- amorphous SiO2 with 4.1 OH per nm², reaction O-H* + MoCl5 → O-MoCl4* + HCl at a full inhibitor layer of tris(dimethylamino)(methyl)silane (bound by SiMe(NMe2)3 + H* → SiC5H15N2* + C2H7N; 1.4 per nm²), less one molecule per cell,, 1.45 nm² cell: rev-vdW-DF2//r2SCAN+rVV10 (remark: not checked against measurements; one patch of a glass that a learned potential made; the slab has a lower form) ETS − E(separated reactants) -0.40 eV, activation barrier relative to the adsorbed state 0.72 eV, change in transition-state energy due to the inhibitor (inhibited − uninhibited, most favorable site on each) -0.09 eV, energy change of reaction from isolated reactants to adsorbed products -0.58 eV, ΔE_rxn (separated reactants → separated products) -0.24 eV
- bare Ru(0001) slab, reaction [C6H17N2Si]* + Ru(EtCp)2 → EtCp* + [C6H17N2Si]Ru(EtCp)* (Ru(EtCp)2 = bis(ethylcyclopentadienyl)ruthenium) at a full inhibitor layer of bis(dimethylamino)dimethylsilane (bound by SiMe2(NMe2)2 → SiC6H17N2* + ½ H2; 1.9 per nm²), surface cell area 1.57 nm²: rev-vdW-DF2//r2SCAN+rVV10 (remark: not checked against measurements; a structure isn't fully relaxed; from a constrained structure, not a true saddle) ETS − E(separated reactants) 4.12 eV, activation barrier relative to the adsorbed state 4.77 eV